{"compound": "tetragonal YNi₂B₂C (yttrium nickel borocarbide)", "space_group": "I4/mmm, #139", "system": "(100) surface, 5.3 Å thin film", "method": "PBEsol", "electronic density of states near the Fermi level (within about 0.2 eV) [states/eV per atom]": 0.524}
{"compound": "orthorhombic Cu₂O₃Sr", "space_group": "Pmmn, #59", "system": "(100) surface, 9.9 Å thin film", "method": "PBE", "vacuum work function [eV]": 4.4}